C2H5NO2 (P21) (at 4 GPa) was studied in revM06 (remark: doubtful: it includes the strain energy of another functional's geometry), where its H − H(P31) equals 1.23 meV per atom.
Within rev-vdW-DF2, TiSe$_2$ (P6$_3$mc, hexagonal) (+1.6% biaxial strain in the (0001) plane) is found to have a strain-induced change in total energy of 3.531 meV per atom and an average in-plane stress (tensile positive) of 1.818 GPa.
Within PET-OMAD-S (machine-learned potential), In2STe2 (Imm2) is found to have an enthalpy of formation of -0.3 eV/atom.
Within TM, Cd$_3$MnS$_3$Se (P4/mmm, tetragonal) (remark: not the ground state) is found to have a DOS near E$_F$ (about ±0.2 eV) of 0.065 states/eV per atom, a spin polarization near the Fermi level of 64.94 % and a largest local magnetic moment (spin contribution) of 4.434 Bohr magnetons.